PBEsol predicts that In3GaAl6As6Sb4 (C2) has a mixing energy relative to Ga₂Al₃As₃Sb₂ and In₂Al₃As₃Sb₂ in the I4̄m2 structure of 0.231 meV/atom and a hole effective mass (harmonic mean over directions) of 0.125 m_0.
PBEsol gives a (110)-oriented surface of RbPS₃ (#71) (10.7 Å thick layer) a CBM depth below vacuum of 3.35 eV.
TM gives the (100) surface of SrMgPt2Sn (I-4m2) (6.5 Å film) a workfunction of 3.62 eV.
WC gives a (100)-oriented surface of Zn₂Au₂Pd₅ (#12) (11.2 Å thick layer) a calculated bandgap energy of 0.00 eV.
PBEsol predicts that CrVTaC₂ (#160) (remark: without LO-TO splitting) has a highest-frequency Γ mode without LO–TO splitting of 678 1/cm.
HSE06 gives a (110)-oriented surface of chalcopyrite AlLiTe₂ (20.2 Å thick layer) an ionization energy of 6.23 eV.
rev-vdW-DF2 predicts that a (101)-oriented surface of V₂Sc (#139) (9.0 Å thick layer) (remark: doubtful: it includes the strain energy of another functional's geometry) has a surface formation energy of 2.02 J/m2.
HSE06 gives a (100) surface slab of Rh₇V₃ (film thickness ~13 Å, {110}-oriented with respect to the parent cubic axes, Au in place of the outermost Rh) a workfunction of 4.26 eV.
r²SCAN+SOC gives AgNiCa₂C (#123) a DOS within ~0.4 eV of EF of 0.357 states/eV per atom.
r²SCAN gives Se_{Pb}⁰ (site 2 of 2) in Pb₃SSe₂ (#15) (36-atom supercell, referenced to the pure elements) an energy of formation of 2.44 eV.
CAM-B3LYP predicts that Ag_{Hg} (site 2 of 4) in Hg₂BeTe₃ (#156) (x_Ag = 6.25%) (remark: doubtful) has a total spin magnetic moment of the cell of 0.000 Bohr magnetons and a max. atomic spin moment ms of 0.000 Bohr magnetons.
PBEsol predicts that the (100) surface of Ni5Ga2Sb (I4/mmm) (9.3 Å film) (remark: doubtful: the average over energy may be far from the value at the Fermi level itself, and can even change the other way) has a DOS within ~0.2 eV of EF of 0.627 states/eV per atom.
r²SCAN gives Ga₃ZnMo₂Ta₄ (#38) a Zn–neighbour distance averaged over the 9 closest atoms of 2.626 Å.
LDA predicts that Zn_{Pt}⁰ in ZnPt₂Sc (#123) (32-atom supercell, referenced to the pure elements) (remark: doubtful: it includes the strain energy of another functional's geometry) has an energy of formation of 1.50 eV.
BEEF-vdW gives V_{Zn}⁰ in ZnRu₄Hf₅ (#123) (40-atom supercell, referenced to the pure elements) (remark: doubtful: it includes the strain energy of another functional's geometry) an energy of formation of 1.57 eV.
MACE-MPA-0 (machine-learned potential) predicts that a neutral Se vacancy (site 1 of 2) in CsRhSe2 (R3m) (28-atom cell, from the pure elements) has an energy of formation of 2.23 eV.